Q: What does r²SCAN give for the O 1s core level of bismuth tantalum oxide (BiTa7O19) (P-6c2) (reference: IrO2, in space group 136)?
A: The core-electron binding energy (CEBE) measured from the VB top is 527.97 eV, the chemical shift of the core level is -2.03 eV, the initial-state CLS is -3.35 eV and the relaxation contribution to the binding energy shift is 1.32 eV.